Simulation summary

1. Au1 Bi2 O6 Pd1 in P2$_1$/c: DFT (r2SCAN) C$_{11}$ 148 GPa, C$_{12}$ 109 GPa, C$_{13}$ 59.6 GPa, C$_{22}$ 158 GPa, C$_{23}$ 83.8 GPa, C$_{33}$ 92.1 GPa
2. As2 Ba1 F8 in C2/m: r2SCAN+rVV10 C$_{46}$ -8.5 GPa
3. CaCO$_3$-IIIb in P$\bar{1}$: DFT (r2SCAN) C$_{24}$ -4.3 GPa, C$_{25}$ 3.3 GPa, C$_{26}$ -29.5 GPa, C$_{34}$ -6.8 GPa, C$_{35}$ -27.9 GPa, C$_{36}$ -4.1 GPa
4. Hf2 N1 Pd1 in Cmcm: DFT (r2SCAN) C$_{11}$ 301 GPa, C$_{12}$ 131 GPa, C$_{13}$ 134 GPa, C$_{22}$ 290 GPa, C$_{23}$ 178 GPa, C$_{33}$ 334 GPa
5. Cl8 K3 Pb2 in P$\bar{1}$: r2SCAN+rVV10 C$_{24}$ 0.8 GPa, C$_{25}$ -0.2 GPa, C$_{26}$ 0.7 GPa, C$_{34}$ 0.2 GPa, C$_{35}$ -0.2 GPa, C$_{36}$ 0.6 GPa
6. Ge2 Ni2 Y1 in I4/mmm: DFT (r2SCAN) C$_{11}$ 220 GPa, C$_{12}$ 65.0 GPa, C$_{13}$ 99.4 GPa, C$_{33}$ 200 GPa, C$_{44}$ 58.6 GPa, C$_{66}$ 40.7 GPa
7. Ni3 V1 Zn2 in P4/mmm: DFT (r2SCAN) C$_{11}$ 306 GPa, C$_{12}$ 91.6 GPa, C$_{13}$ 161 GPa, C$_{33}$ 237 GPa, C$_{44}$ 123 GPa, C$_{66}$ 49.4 GPa
8. Mg1 S5 Sr2 Zr1 in Cmc2$_1$: DFT (r2SCAN) C$_{44}$ 27.5 GPa, C$_{55}$ 23.2 GPa, C$_{66}$ 32.3 GPa
9. CaIrZnIn in C2/m: DFT (r2SCAN) C$_{46}$ 6.4 GPa
10. Ag3 Al2 Y1 in Cmmm: DFT (r2SCAN) C$_{44}$ 49.5 GPa, C$_{55}$ 49.7 GPa, C$_{66}$ 47.9 GPa
11. Ag1 Au6 Mg1 in P$\bar{6}$m2: DFT (r2SCAN) C$_{11}$ 169 GPa, C$_{12}$ 125 GPa, C$_{13}$ 106 GPa, C$_{33}$ 178 GPa, C$_{44}$ 22.9 GPa
12. Fe1 N6 Ti5 in C2/m: DFT (r2SCAN) C$_{11}$ 525 GPa, C$_{12}$ 157 GPa, C$_{13}$ 170 GPa, C$_{22}$ 533 GPa, C$_{23}$ 168 GPa, C$_{33}$ 513 GPa